DFT results

Mg2ZnO3 (Immm) | DFT-r2SCAN | net magnetic moment μ: 0.00 μB per atom
sodium nitrite (Imm2) | r²SCAN+rVV10 | net magnetic moment μ: 0.00 μB per atom
Sc7ZrO4 (R3m) | DFT-PBEsol | net magnetic moment μ: 0.00 μB per atom
ordered Be2PdSe2.5S0.5 (P-4m2) | DFT-r2SCAN | net magnetic moment μ: 0.00 μB per atom
beryllium arsenide (P4_2/nmc) | DFT-r2SCAN | net magnetic moment μ: 0.00 μB per atom
tungsten sulfoselenide (P-3m1) | HSE06+D3 | net magnetic moment μ: 0.00 μB per atom
LuCl3 (R-3c) | DFT-r2SCAN | net magnetic moment μ: 0.00 μB per atom
ThZr5Ge2O16 (P-42m) | DFT-r2SCAN | net magnetic moment μ: 0.00 μB per atom